Calculated properties

ScAgZn2 [Fm-3m, No. 225], (110)-oriented surface, t_film = 4.5 Å
functional: DFT-r2SCAN
mean density of states in a window of roughly ±0.2 eV centred on E_F: 0.574 states/eV per atom

KPbP [P6_3mc, No. 186], P_Pb^{×}, cell size N_atoms = 24
functional: DFT-r2SCAN
mean outward relaxation of the nearest neighbours around the defect: -0.334 Å
maximum host-atom displacement: 0.334 Å

Ni6In2SnSb [P-6m2, No. 187], Sb_In^{×}, cell size N_atoms = 30
functional: DFT-HSE06
mean density of states in a window of roughly ±0.4 eV centred on E_F: 0.364 states/eV per atom

SrZn2As2, (100) film, thickness ≈ 8 Å, indices referred to the ordered cell
functional: DFT-HSE06
remark: doubtful: this k-mesh is coarse for a metal
CBM depth below vacuum: 3.49 eV

La2Rh4CuSn3 [P-4m2]
functional: DFT-PBEsol
mean density of states in a window of roughly ±0.4 eV centred on E_F: 0.599 states/eV per atom

AuCu4 [I4/mmm, No. 139]
functional: OFR2
remark: doubtful: it includes the strain energy of another functional's geometry
formation energy: 0.01 eV per atom

Ti6NO2 [P-31m, No. 162], Va_O^{×}, cell size N_atoms = 27
functional: BLYP
mean density of states in a window of roughly ±0.4 eV centred on E_F: 0.724 states/eV per atom

lithium zinc phosphate (LiZnPO4) [I-4, No. 82], (100)-oriented surface, t_film = 4.7 Å
functional: vdW-DF3-opt1
ionization energy: 7.74 eV

Al2NP [P3m1, No. 156], Va_N^{×} (site 1 of 2), 32-atom simulation cell, with respect to the elemental phases
functional: DFT-r2SCAN
defect formation energy: 4.83 eV

Y2IrSi2 [C2/m], Rh substituting for Ir, 1 in 6
functional: DFT-HSE06
remark: doubtful: it includes the strain energy of another functional's geometry
substitutional energy: -0.13 eV

CuGeO3 [P21/c], (010) surface, 6.8 Å film
functional: r²SCAN+D3(BJ)
magnetic moment per atom: 0.20 μB/atom

Cs2RbKCd4P4 [C2/m]
functional: DFT-r2SCAN
formation energy: -0.45 eV per atom

BaZnOS [P3m1], (11-20) surface, 8.0 Å film
functional: HSE12
ionization energy: 5.32 eV

Co5BSi2 [I4/mcm, No. 140]
functional: SevenNet-l3i5 (machine-learned potential)
remark: doubtful: the cell is unstable against strain in DFT
bulk modulus B: 228 GPa

Ga5As3Sb2 [I-4m2, No. 119], (100)-oriented surface, t_film = 8.3 Å
functional: DFT-HSE06
CBM depth below vacuum: 3.85 eV

PdAuSb2 [P-3m1, No. 164], (10-10)-oriented surface, t_film = 7.4 Å
functional: r²SCAN+SOC
mean density of states in a window of roughly ±0.2 eV centred on E_F: 0.504 states/eV per atom

MgPb2S2Se [P3m1, No. 156], Sb_Se, 1 out of 4
functional: DFT (LDA)
calculated HOMO-LUMO gap: 0.000 eV
calculated largest energy gap near the Fermi level: 0.340 eV

SrMnPdAs2 [I-4m2, No. 119], (100)-oriented surface, t_film = 6.2 Å
functional: DFT-PBEsol
magnetic moment per atom: 0.53 μB/atom

tetragonal WO3 [P4/ncc], In substituting for W, 1 in 8
functional: DFT (LDA)
remark: doubtful: a missing or small moment may come from starting with too little spin, or none
cell spin magnetic moment: 0.002 Bohr magnetons
maximum local spin moment: 0.000 Bohr magnetons

Ag3Cd2BiO6 [C2/m, No. 12]
functional: DFT-r2SCAN
remark: doubtful: the average over energy may be far from the value at the Fermi level itself, and can even change the other way
mean density of states in a window of roughly ±0.4 eV centred on E_F: 0.195 states/eV per atom

NbPtPd4 [Cmmm, No. 65]
functional: r²SCAN-L
remark: doubtful: it includes the strain energy of another functional's geometry
formation energy: -0.37 eV per atom

Pt3Ag2 [P1, No. 1]
functional: DFT-PBEsol
mean density of states in a window of roughly ±0.4 eV centred on E_F: 0.863 states/eV per atom

chromium aluminum carbide (Cr2AlC) [R-3m, No. 166]
functional: DFT-r2SCAN
magnetic moment per atom: 0.45 μB/atom

Sc2Cu2Zn3 [C2/m, No. 12], Cd_Zn (12-fold site), 1 out of 12
functional: HSE03
mean density of states in a window of roughly ±0.4 eV centred on E_F: 0.489 states/eV per atom